When the gas-phase protolysis CoCp2 + CH3OH → Co(CH3O)Cp + CpH is calculated with ωB97X-D3(BJ), the activation entropy at 298 K and 1 bar (from separated reactants, quartet path) is -132.1 J/(mol K) and the zero-point contribution to the activation enthalpy (from separated reactants, quartet path) is -9.9 kJ/mol.

When the protolytic elimination of HF from WOF4 + CH3OH to form WO(CH3O)F3 in the gas phase is calculated with ωB97X-D3(BJ), the activation entropy at 298 K and 1 bar (from separated reactants, singlet path) is -160.2 J/(mol K) and the zero-point contribution to the activation enthalpy (from separated reactants, singlet path) is -3.6 kJ/mol.

We ran ωB97X-D3(BJ) on the gas-phase protolysis B(CH3)3 + HCOOH → B(CH3)2(OCHO) + CH4 and found that its activation entropy at 298 K and 1 bar (from separated reactants, singlet path) is -194.3 J/(mol K) and its zero-point contribution to the activation enthalpy (from separated reactants, singlet path) is 2.7 kJ/mol.

When the gas-phase oxygen transfer Rh(acac) + N2O → RhO(acac) + N2 (acac: acetylacetonate) is calculated with ωB97X-D3(BJ) (remark: a ground state's spin is unsure), the activation entropy at 298 K and 1 bar (from separated reactants, triplet path) is -156.2 J/(mol K) and the zero-point contribution to the activation enthalpy (from separated reactants, triplet path) is 0.9 kJ/mol.

When the gas-phase protolysis Ir(MeCp)(cod) + HCl → Ir(cod)Cl + MeCpH (MeCpH: 1-methylcyclopentadiene, cod: 1,5-cyclooctadiene) is calculated with ωB97X-D3(BJ), the activation entropy at 298 K and 1 bar (from separated reactants, singlet path) is -150.1 J/(mol K) and the zero-point contribution to the activation enthalpy (from separated reactants, singlet path) is 7.1 kJ/mol.

We ran ωB97X-D3(BJ) on the silyl-transfer reaction Al(CH3)2Cl + SiH2Cl2 → Al(SiHCl2)(CH3)2 + HCl in the gas phase and found that its activation entropy at 298 K and 1 bar (from separated reactants, singlet path) is -161.6 J/(mol K) and its zero-point contribution to the activation enthalpy (from separated reactants, singlet path) is -4.7 kJ/mol.

When the gas-phase abstraction pathway from CrO2Cl2 + H to CrO2Cl + HCl is calculated with ωB97X-D3(BJ), the activation entropy at 298 K and 1 bar (from separated reactants, doublet path) is -78.6 J/(mol K) and the zero-point contribution to the activation enthalpy (from separated reactants, doublet path) is 1.2 kJ/mol.

We ran ωB97X-D3(BJ) on the gas-phase reaction HfCpCl3 + cyclo[OSiH2OSiH2] → Hf(OSiH2OSiH2(cyclo[CHCHCHCHCH]))Cl3 (second reactant: a molecular model of a siloxane ring of two Si; surface modeled: silica) and found that its activation entropy at 298 K and 1 bar (from separated reactants, singlet path) is -184.3 J/(mol K) and its zero-point contribution to the activation enthalpy (from separated reactants, singlet path) is 0.3 kJ/mol.

We ran ωB97X-D3(BJ) on the gas-phase protolysis Rh(CH2CHCH2)3 + HCl → Rh(CH2CHCH2)2Cl + CH3CHCH2 and found that its activation entropy at 298 K and 1 bar (from separated reactants, singlet path) is -149.2 J/(mol K) and its zero-point contribution to the activation enthalpy (from separated reactants, singlet path) is 2.5 kJ/mol.

We ran ωB97X-D3(BJ) on the gas-phase reaction H2O + cyclo[OSiH2OSiH2OSiH2] → HOSiH2OSiH2OSiH2OH (second reactant: a molecular model of a siloxane ring of three Si; surface modeled: silica) and found that its activation entropy at 298 K and 1 bar (from separated reactants, singlet path) is -136.3 J/(mol K) and its zero-point contribution to the activation enthalpy (from separated reactants, singlet path) is 1.1 kJ/mol.

We ran ωB97X-D3(BJ) on the oxo-transfer reaction MoO2Cl2 + CO → MoOCl2 + CO2 in the gas phase and found that its activation entropy at 298 K and 1 bar (from separated reactants, singlet path) is -149.2 J/(mol K) and its zero-point contribution to the activation enthalpy (from separated reactants, singlet path) is 5.5 kJ/mol.

We ran ωB97X-D3(BJ) on the gas-phase reaction MoH2Cp2 + HOSiH2OSiH2OH → MoH(OSiH2OSiH2OH)Cp2 + H2 (path: proton relay through the neighboring OH; second reactant: a molecular model of a pair of neighbouring silanols; surface modeled: silica) and found that its activation entropy at 298 K and 1 bar (from separated reactants, singlet path) is -200.4 J/(mol K) and its zero-point contribution to the activation enthalpy (from separated reactants, singlet path) is -3.8 kJ/mol.

We ran ωB97X-D3(BJ) on MoBr4 + SiH3 → MoBr3 + SiH3Br (abstraction, gas phase) and found that its activation entropy at 298 K and 1 bar (from separated reactants, quartet path) is -156.7 J/(mol K) and its zero-point contribution to the activation enthalpy (from separated reactants, quartet path) is 12.6 kJ/mol.

We ran ωB97X-D3(BJ) on the gas-phase ligand-exchange reaction Co(CH2CHCH2)(CO)3 + SiH2Cl2 → CoCl(CO)3 + SiH2ClCH2CHCH2 and found that its activation entropy at 298 K and 1 bar (from separated reactants, triplet path) is -139.9 J/(mol K) and its zero-point contribution to the activation enthalpy (from separated reactants, triplet path) is -8.5 kJ/mol.